DFT results

1. bare monoclinic ZrO2(-111), C atom (in C2H5; bonded to 3 H and C, and to Zr of the surface) of the adsorbed product of the step ZnEt* → Zn* + Et* (earlier: ZnEt2 dissociates at its bond to Et), coverage 0.75 per nm²: r2SCAN ΔSCF on r2SCAN+rVV10 geometries (remark: its lab check passed, but had no case like this; the product may have lower forms) C 1s BE (vs. E_vac of the adsorbate-free surface, one-point calibration to experiment) 289.52 eV
2. Q³ α-cristobalite SiO2(101) surface (4.9 SiOH nm⁻²), band of the C-H stretch of CH2 bonded to C and N (the higher in wavenumber of 2 such; one mode per cell) at the reacting site before the step O-Hf(NEtMe)(OH)2* + H2O → O-Hf(OH)3* + HNEtMe (earlier: Hf(NEtMe)4 binds at O-H and loses NEtMe as HNEtMe, then H2O replaces the grafted group's NEtMe with OH, releasing HNEtMe (twice)), in-plane cell area of 1.6 nm²: DFT-PBEsol (remark: not checked against measurements; rough, from few k-points) in-plane IR intensity per cell (x + y) 11 km/mol
3. amorphous indium-gallium oxide (1:2 In:Ga), O atom (bonded to 3 Ga; 3.97 Å from the defect) at interstitial H (charge +1; as a hydroxyl; nearest metals Ga at 2.4 Å, Ga at 2.4 Å, Ga at 3.0 Å, Ga at 3.1 Å and In at 3.4 Å): LAK on r2SCAN geometries (remark: such values missed their lab check; a learned potential made the glass) ¹⁷O C_Q 4.92 MHz
4. H-terminated Si(111) (one H per surface Si atom), etch step (*Si)SiBr3 + HF(g) → *SiH + SiBr3F(g) (HF breaking the last Si-Si back bond), simulation cell of 1.15 nm²: RPBE//r2SCAN+rVV10 (remark: not checked against measurements) adsorption energy of the pre-reaction complex (negative if exothermic) -0.03 eV, energy of reaction for infinitely separated reactants and products -1.46 eV
5. a regular Ge-Ge bond near the interface of nitrided GeO2 on Ge(001), 1.1 Å into the Ge from interface 2, at a site bonded to 3 Ge + 1 N: TASK (remark: one site in one model; its rebonding leaves an atom further out short of a bond; the same calculation in HSE06 missed its lab check) Hubbard U of the defect level, U_eff, with q = +1 as the middle charge state -1.60 eV
6. 2H-MoTe2 (space group P63/mmc) with S replacing 2.08% of the Te atoms (5.4×10²⁰ cm⁻³), bulk layered material, ordered neutral dopants, lattice constants fixed at pristine r2SCAN+rVV10 values, SOC neglected: r2SCAN on r2SCAN+rVV10 geometries (remark: not checked against measurements) number of itinerant carriers in the host bands per dopant 0.00
7. alpha-Al2O3 in R-3c, Si on Al's site next to interstitial H, net spin 1 μB at charge -1 and 0 μB at charge -2, in a metastable form at charge -1: HISS (remark: it has rearranged away from the named sites; such barriers missed their lab check, and real ones can be far lower) E_b,n (classical, CC diagram, q = -1 before capture) 0.00 eV, ΔE_b for e⁻ capture (Marcus), initial charge state -1 0.00 eV
8. freestanding (101)-oriented HfO2 thin film 4 cation layers thick, cut from the ferroelectric orthorhombic Pca2_1 phase, P_s along c, 1 × (OH⁻ on the + face, H⁺ on the − face) adsorbed per cell of area 36 Å²: PBEsol on r2SCAN+rVV10 geometries (remark: not checked against measurements; the bare film is only metastable) ΔE per surface charge pair added by H2O uptake, vs. the bare slab (negative if favorable) -2.665 eV
9. amorphous In-Ga-Zn oxide (In:Ga:Zn = 1:2:1), O atom (neighbours Ga at 1.91 Å (which has 4 O), Ga at 1.92 Å (4 O), In at 2.28 Å (5 O), In at 2.38 Å (6 O)), defect-free, quenched sample 5, 1 eV broadening, energy scale calibrated to ZnO's measured peak: r2SCAN with a full core hole (remark: such values missed their lab check; a learned potential made the glass) O K-edge XANES onset energy at σ = 0.25 Mb 532.47 eV, O K-edge XAS intensity-weighted average energy (IWAE, 528–548 eV) 538.54 eV, position of the 1st of 3 absorption peaks at the O K edge 533.9 eV, O K-edge photoabsorption peak location (no. 2 of 3) 538.7 eV, O K-edge XANES peak position (peak 3 of 3) 546.0 eV
10. wurtzite AlN in P6_3mc, complex of Y on the Al site and Y on the Al site, charge -1, spin 1/2, about Cs symmetry, nucleus: Al with 4 N at 1.85 to 1.90 Å, 3.18 Å from the atom with the most spin, mean of 2 alike: r2SCAN on HSE06 geometries (remark: rough, as it's sensitive to the k-mesh; the isotropic part lacks core polarization) isotropic hyperfine parameter a for ²⁷Al 21.6 MHz, axial part b of the aluminum-27 hyperfine interaction (A∥ = A_iso + 2b) 0.67 MHz
11. amorphous gallium-zinc oxide (1:2 Ga:Zn), O atom (bonded to 1 Ga and 3 Zn at 1.91 to 2.04 Å), pristine, quenched model 5: HSE06 on r2SCAN geometries (remark: such values missed their lab check; a learned potential made the glass) ¹⁷O C_Q -1.90 MHz
12. Si_2O≡Si• dangling bond with added OH, near the HfSiO4/Si(001) interface, 0.6 Å inside the Si from interface 2, where its bottom (001) surface meets HfSiO4: DFT-HSE06 (remark: one site in one model; the site was built around H, so may be tight; a lower structure may be missing; not checked against measurements) E_pass with O2 and H2 molecules, E_F at midgap of Si, negative means exothermic -4.46 eV, E(products) − E(reactants) for passivation by H2O yielding 1/2 H2, with ε_F at silicon midgap -1.85 eV
13. 4H-SiC in P63mc, Ga on Si's site next to Si on C's site, 4H polytype, charge 0, spin 1/2, on the hexagonal site of Si and the quasi-cubic site of C, about Cs symmetry, nucleus: Si with 3 Si at 2.15 to 2.16 Å and 1 Ga at 2.29 Å, part of the defect and with the most spin: DFT-HSE06 (remark: the isotropic part lacks core polarization) eigenvalue of A(²⁹Si) closest to zero 12.7 MHz, median-magnitude eigenvalue of A(²⁹Si) 13.8 MHz, ²⁹Si principal hyperfine coupling constant of largest magnitude -155 MHz
14. CHOH on Ru(0001) with 1.3 hfac nm⁻² preadsorbed, 1.59 nm² cell, hfac: hexafluoroacetylacetonate: rev-vdW-DF2 minimum bond length from adsorbed-species carbon to surface ruthenium 2.08 Å, minimum bond length from adsorbed-species oxygen to surface ruthenium 2.20 Å, C–H bond distance in the adsorbate 1.10 Å, C–O bond distance in the adsorbate 1.46 Å, O–H bond distance in the adsorbate 0.99 Å
15. bare Ta(110), ordered monolayer of the thiol C6H5F9S (R-SH → RS* + ½ H2, R = 1H,1H,2H,2H-perfluorohexyl), 2.61 molecules per nm², 1 per cell: r2SCAN+rVV10 on rev-vdW-DF2 geometries (remark: this kind of calculation missed its lab check; such changes were mostly too negative) work function change upon coating -1.08 eV
16. hydrolysis of the Ge–Si bond in the SiGe cluster model Ge(OH)F2-SiH3 by H2O in aqueous solution, associative reaction in pure water with 3 more waters included explicitly: PBE0-D3(BJ)/SMD//B3LYP-D4 (remark: this method missed its lab check; the change with temperature is unreliable; ωB97M-V's barriers for Ge and SiGe are far above those from measured etch rates) decadic logarithm of the Eyring–Polanyi rate per bond in s⁻¹ at 80 °C in neat water -16.0, decadic logarithm of the Eyring–Polanyi rate per bond in s⁻¹ at 160 °C in neat water -12.2
17. dissociation of adsorbed RuCl(CO)3 into adsorbed Ru(CO)3 and Cl on the Al/Ru-terminated RuAl(110) surface: optB88-vdW//rev-vdW-DF2 (remark: the same calculation in rev-vdW-DF2 missed its lab check) activation energy from the adsorbed reactant 0.24 eV
18. parallel-plate capacitor of wurtzite-type Zn0.67Mg0.33O(0001) with both Mo(110) plates grounded, thickness 8 cation planes, ordered alloy, minority cation in zigzag chains, electrode bcc Mo strained to match the film, single polar domain: RPBE on r2SCAN+rVV10 geometries (remark: the same calculation in r2SCAN+rVV10 missed its lab check; the electrode is strained by up to 5.3%; an interface reacted; carriers spilled into the film in r2SCAN+rVV10, so barriers and fields reflect a pinned band edge, not the interface; includes any change in the interface's bonding) change in electron Schottky barrier height on polarization reversal (P away from minus toward the electrode) -0.56 eV
19. CaF2(111), reaction Ca* + 2 F* + TMEDA(g) → Ca vacancy + CaF2(TMEDA)(g) (TMEDA = tetramethylethylenediamine) at a top Ca atom (originally bonded to 7 F), 1.52 nm² cell: HSE06-D3(BJ)//r2SCAN+rVV10 (remark: not checked against measurements) overall reaction energy, normalised to the number of atoms removed 4.72 eV
20. diamond-cubic Ge, complex of Sn on a lattice site and an interstitial F atom, at the measured lattice, charge +1, C1 but nearly Cs symmetry, local vibrational mode: the highest of 2, an asymmetric Ge-F-Sn stretch: DFT-r2SCAN fractional contribution of the defect's fluorine atom to the kinetic energy of the mode 0.92, mode KE fraction on one Ge (1.89 Å from defect F) 0.06, angular deviation from ⟨111⟩ of the motion of the fluorine atom in the defect 4 deg
21. a single Cl adatom on Os(0001): r2SCAN+rVV10 (remark: not checked against measurements) E_ad, free-atom reference (negative for exothermic adsorption) -3.813 eV
22. pristine (010) facet of β-phase Ga2O3, Ga atom (in C4H10Ga; bonded to 2 C, and to 2 O of the surface) of reacted GaEt3 (split into C4H10Ga (on O) and C2H5 (on Ga)), coverage 0.73 × 10¹⁴ cm⁻²: HSE06 ΔSCF on r2SCAN+rVV10 geometries (remark: not checked against measurements; the surface is metastable, as it has a lower form; other products may be lower) Ga 2p3/2 XPS binding-energy shift referenced to Ga bonded to 3 C in gaseous Ga(C2H5)3 0.14 eV
23. a regular Si atom (as a self-trapping site) near the interface of SiO2 on Si(001) (model 4), 1.9 Å into the amorphous SiO2 from interface 1, at a site bonded to 4 O, Fermi level at the VBM of Si: DFT-r2SCAN (remark: one site in one model; not checked against measurements) formation energy relative to the as-built neutral site at charge 0 0.00 eV
24. Ba-doped Sr4Ti3O10 (Ruddlesden-Popper phase, 1 Sr replaced per 2 formula units), stress-free, space group Amm2: r2SCAN+rVV10 (remark: not checked against measurements) average length of the bonds to strontium 2.701 Å, shortest Sr–ligand distance 2.465 Å, Sr-site ECoN 10.0, maximum strontium offset with respect to its site in the ideal structure 0.04 Å, average length of the bonds to barium 2.791 Å, shortest Ba–ligand distance 2.764 Å